We ran r2SCAN on ScRh<sub>4</sub>Sn<sub>3</sub> in I4/mmm, #139 and found that its Sc 3d PDOS at E<sub>F</sub> (states/eV/Sc atom) is 0.27, its Rh 4d PDOS at E<sub>F</sub> (states/eV/Rh atom) is 0.63, its Sn 5s PDOS at E<sub>F</sub> (states/eV/Sn atom) is 0.090 and its Sn 5p PDOS at E<sub>F</sub> (states/eV/Sn atom) is 0.29.
When L21 Pd<sub>2</sub>ZrAl is calculated with r2SCAN, the Pd 4d PDOS at E<sub>F</sub> (states/eV/Pd atom) is 0.37, the Zr 4d PDOS at E<sub>F</sub> (states/eV/Zr atom) is 1.10 and the Al 3p PDOS at E<sub>F</sub> (states/eV/Al atom) is 0.50.